NH$_{2}$/NH-terminated a-Si$_{3}$N$_{4}$ (4.3 NH$_{2}$ nm⁻², 4.3 NH nm⁻²), etch step (*N)2(*NH)Si(NH2) + HF(g) + HF(g) → (*N)(*NH)SiF(NH2) + *NH + HF(g) (HF breaking the Si-N back bond (to *N), with a second HF as the proton's relay), Si site with initial Si-N bond lengths of 1.71, 1.71, 1.81 and 1.85 Å, cleavage of the 1.81 Å bond, 1.16 nm² surface cell; HSE06-D3(BJ)//r2SCAN+rVV10 (remark: not checked against measurements; its edge-sharing tetrahedra may be unusually reactive; one patch of a glass that a learned potential made; one site of one small amorphous model; the surface is metastable, as it has a lower form); overall reaction energy (isolated reactants to isolated products) -1.19 eV; energy of the adsorbed products relative to the separated reactants -1.72 eV
tetragonal (P42/nmc) Hf$_{0.5}$Zr$_{0.5}$O$_{2}$ co-doped with Al on 12.5% and Ti on 6.25% of the cation sites, with compensating vacancies on 3.12% of the O sites, zero external stress, random alloy modelled by one Hf$_{13}$Zr$_{13}$Al$_{4}$Ti$_{2}$O$_{62}$ SQS; r2SCAN+rVV10 (remark: the tetragonal cell is distorted, and is tetragonal only on average); Z*(Al), mean 3.18 e; Z*(Hf), mean 5.16 e; Z*(Zr), mean 5.25 e; Z*(Ti), mean 4.88 e; Z*(O), mean -2.54 e
clean Co(0001) surface, reaction CoCp2 → C10H9Co* + H* (by C-H scission; CoCp2 = bis(cyclopentadienyl)cobalt) at a full inhibitor layer of (dimethylamino)trimethylsilane (bound by SiMe3(NMe2) → SiC5H14N* + ½ H2; 2.0 per nm²), 10 Pa gas pressure, 1.47 nm² cell; transition-state theory on optB88-vdW//r2SCAN+rVV10 (remark: not checked against measurements; its electronic state is in doubt; the inhibitors move aside, over an unknown barrier; with estimated vibrations); Arrhenius activation energy of the reaction from the adsorbed state at 250 °C 0.33 eV; log k (base 10, k in s⁻¹) for the surface reaction from the adsorbed state at 250 °C 8.0; log10(k_−1/s⁻¹) for the reverse step at 250 °C 6.2
amorphous GaZnO_x (Ga/Zn = 1/1), O vacancy holding one H (charge 0; as H on metal; the missing O was bonded to 2 Ga and 1 Zn; nearest metals Ga at 1.8 Å, Zn at 2.0 Å, Ga at 2.9 Å, Zn at 3.0 Å and Zn at 3.1 Å); LAK on r2SCAN geometries (remark: not checked against measurements; a learned potential made the glass; this form is never the stable one in HSE06); rms EPR linewidth ΔB$_{rms}$ (whole pattern, In, Ga and H hyperfine structure) 95.4 mT; second-moment width √M$_{2}$ of the full In, Ga and H ESR hyperfine envelope omitting the nucleus with the largest share of M$_{2}$ 5.4 mT; spin PR (fraction of the ~160-atom supercell) 0.040
gaseous GaBr2, name: gallium dibromide; CCSD(T)//ωB97X-D3(BJ) (remark: not checked against measurements); vertical ionization energy 8.81 eV; adiabatic ionisation energy 7.80 eV; electron affinity (vertical) 2.53 eV; electron affinity (adiabatic) 3.17 eV; negative-ion vertical detachment energy 3.71 eV
In-Ga-Zn oxide (amorphous, 1:3:2 metal atomic ratio), Ga atom (bonded to 4 O; 3.78 Å from the defect) at an O vacancy holding one H (charge +1; as H on metal; the missing O was bonded to 1 In, 1 Ga and 1 Zn; nearest metals Zn at 1.8 Å, In at 2.2 Å, Ga at 2.7 Å, Zn at 3.3 Å and Zn at 3.7 Å); DFT (r2SCAN) (remark: such values missed their lab check; a learned potential made the glass); ⁷¹Ga NMR quadrupolar coupling parameter C_Q -9.6 MHz; EFG asymmetry parameter η 0.57
gas-phase dissociative ionization e⁻ + nBuOH → CH3CH2CH2CHOH⁺ + H + 2 e⁻, parent molecule: 1-butanol; B2GP-PLYP-D3(BJ)//ωB97X-D3(BJ) (remark: this method's mean absolute error is over its lab check's limit); E$_{th}$ (thermochemical, 0 K) 10.36 eV
gaseous Mo(N2)⁺, sextet, cation of: (dinitrogen)molybdenum; ωB97X-D3(BJ); zero-point energy 0.192 eV
Pca2_1 Hf$_{0.5}$Zr$_{0.5}$O$_{2}$(111) ferroelectric capacitor with V(111) electrodes under short-circuit boundary conditions, single-domain cation-ordered film of 6 cation layers, sharp interfaces, bcc V electrodes strained to the film lattice, P relative to cubic fluorite; PBEsol with a finer k-mesh on r2SCAN+rVV10 geometries (remark: the same calculation in r2SCAN+rVV10 missed its lab check; an electrode reconstructed; includes any change in the interface's bonding); change in electron barrier height on polarisation reversal (pointing away from the electrode minus towards it) -0.17 eV
amorphous Al2O3 with 7.2 OH per nm², surface O atom (bonded to 2 Al, and to Ti of the adsorbate; 1.7 Å below the adsorbate-free surface's top heavy atom) beside intact adsorbed TiI4, coverage 0.90 per nm²; r2SCAN+rVV10 (remark: one small patch, and a learned potential made the glass; the surface is metastable, as it has a lower form; partly dissociated, with a bond stretched by over 18%; a bond of the surface opens); minimum bond distance r$_{min}$(O–Al) 1.86 Å; longest O–Al bond 1.89 Å; bond length between surface O and adsorbate Ti 2.04 Å
amorphous InGaO_x (In/Ga = 3/1), In atom (bonded to 6 O; to 5 O without the defect; 2.82 Å from the defect) at interstitial H (charge -1; as a hydroxyl; nearest metals In at 2.6 Å, In at 2.8 Å, In at 2.8 Å, In at 2.9 Å and Ga at 3.0 Å); HSE06 on r2SCAN geometries (remark: such values missed their lab check, which had only other elements; a learned potential made the glass; the structure isn't a minimum in HSE06; it may ionize in a larger cell; metals trap two of the electrons, and in HSE06 such forms are almost never as stable as charge +1; includes a lasting rearrangement of the glass); ¹¹⁵In NQCC (C_Q) -54 MHz
wurtzite gallium nitride (space group P6$_{3}$mc), B$_{\mathrm{Ga}}$–H$_{\mathrm{i}}$ complex, charge +1, Cs symmetry, local vibrational mode: the 3rd highest of 13; HSE06 at r2SCAN's lattice; ν$_{harm}$ 955 cm-1
gas-phase reaction Mo(NEtMe)6 + NH3 → Mo(NH2)(NEtMe)5 + HNEtMe; ωB97M(2)//PBE0-D3(BJ) (remark: not checked against measurements); enthalpy of reaction at 298 K 10.4 kJ/mol
single gas-phase pair of neutral S and Co atoms, energy: CM frame, scattering: classical, potential: repulsive part, state: lowest found; scalar-relativistic MP2 (remark: not checked against measurements; far from CCSD(T), as second order isn't enough); elastic momentum-transfer cross section Q$_{m}$ at 100 eV 2.80 Å²; elastic momentum-transfer cross section Q$_{m}$ at 300 eV 1.75 Å²; elastic momentum-transfer cross section Q$_{m}$ at 1000 eV 0.909 Å²
the transition state of the gas-phase oxidative addition Rh(acac) + H2 → RhH2(acac), singlet path, step 2 of 2; acac: acetylacetonate; ωB97X-D3(BJ); imaginary frequency ν‡ (absolute value) 426 cm-1; sum of Hirshfeld charges on the atoms of the first reactant 0.09 e
amorphous InGaZnO$_{4}$ with a low mass density of 5.24 g cm⁻³, O atom (bonded to 1 Ga and 2 Zn; 3.82 Å from the defect) at an O vacancy (charge +2; the missing O was bonded to 2 In, 1 Ga and 1 Zn; nearest metals Zn at 1.9 Å, Ga at 2.0 Å, In at 2.3 Å, In at 3.1 Å and In at 3.6 Å); DFT (r2SCAN) (remark: such values missed their lab check; a learned potential made the glass; includes a lasting rearrangement of the glass); ¹⁷O C_Q 4.11 MHz; EFG asymmetry parameter η 0.46
clean Ru(0001) surface, reaction MoO2Cl2 → MoO2Cl* + Cl* at a full inhibitor layer of ethanol (bound by EtOH → C2H5O* + ½ H2; 5.7 per nm²), 10 Pa gas pressure, 1.57 nm² cell; transition-state theory on optB88-vdW//r2SCAN+rVV10 (remark: not checked against measurements; from a constrained structure, not a true saddle; the adsorbed precursor is ionized, so this holds only at about one per cell; the inhibitors move aside, over an unknown barrier; the top may be a constrained point on the way into the layer; with estimated vibrations); log10 of the net turnover frequency in s⁻¹ at 250 °C, neglecting competing reactions -1.0; log10 of the net turnover frequency in s⁻¹ at 400 °C, neglecting competing reactions -1.4; log10 of the net turnover frequency in s⁻¹ at 550 °C, neglecting competing reactions -3.4
CO adsorbate on a substrate-free MoS$_{2}$ monolayer, molecular adsorbate, areal density 0.72 nm⁻²; ωB97M-V//r2SCAN+rVV10 (remark: not checked against measurements); ΔE$_{ads}$ (negative means binding) -0.12 eV
gaseous Si(O)H2⁺, doublet, cation of: dihydridooxosilicon; ωB97X-D3(BJ) (remark: the ion is at best metastable); Si–O distance 1.610 Å; silicon–hydrogen distance (centre to ligand) 1.469 Å; bond angle ∠(H–Si–H) 130 deg; angle H-Si-O 115 deg
gas-phase protolysis Cu(acac)2 + HCOOH → Cu(HCOO)(acac) + Hacac, Hacac: acetylacetone (enol), acac: acetylacetonate; ωB97X-D3(BJ); length of the newly formed Cu–O bond in the first product 2.02 Å; Mayer bond order (MBO) of the newly formed Cu–O bond in the first product 1.08; first product's Hirshfeld charge on copper 0.67 e; new H–O bond length in the second product 1.01 Å; Mayer bond index for the H-O bond formed in the second product 0.86
baddeleyite-type hafnium oxide, H$_{\mathrm{i}}$–N$_{\mathrm{i}}$ complex, total magnetization (μB): 1 for q = -1, 0 for q = -2, metastable minimum for q = -2; HISS (remark: one charge is never the lowest (negative U); the same atoms are lower as another defect; such values missed their lab check); structural relaxation energy of the q = -1 state from the atomic positions of the q = -2 state 1.69 eV; HR factor, q = -1, starting at the q = -2 geometry 51; effective harmonic phonon energy of the q = -1 potential energy curve in the -1/-2 configuration coordinate diagram 29 meV; structural relaxation energy of the q = -2 state from the atomic positions of the q = -1 state 1.83 eV; HR factor, q = -2, starting at the q = -1 geometry 57; effective harmonic phonon energy of the q = -2 potential energy curve in the -1/-2 configuration coordinate diagram 29 meV
ferroelectric orthorhombic (Pca2_1) Hf$_{0.5}$Zr$_{0.5}$O$_{2}$ with 1.56% uncompensated oxygen vacancies (per O site), zero stress, single Hf$_{16}$Zr$_{16}$O$_{63}$ SQS, single domain, axis 1 ∥ long axis, axis 3 ∥ P (fluorite reference); hybrid DFT (HSE06) (remark: not checked against measurements); stiffness matrix element C11 368 GPa; stiffness matrix element C22 406 GPa; stiffness matrix element C33 391 GPa; stiffness matrix element C23 129 GPa; stiffness matrix element C13 105 GPa; stiffness matrix element C12 142 GPa
gas-phase dissociation Sn(NEtMe) → Sn + NEtMe; CCSD(T)//ωB97X-D3(BJ) (remark: not checked against measurements; an atom's spin-orbit lowering may be too small); bond dissociation energy at 0 K 2.56 eV
($\bar{1}$11) surface of monoclinic ZrO$_{2}$, bare at first, then loaded with 10.5 HBr per nm², 1.33 nm^2 surface supercell; r2SCAN+rVV10 (remark: a rebuilt layer, which a real surface needn't reach; from a provisional projection); average Br–Zr ICOHP of added Br bonded to 1 Zr -4.12 eV; mean ICOBI per Br–Zr bond, added Br with 1 Zr neighbors 0.88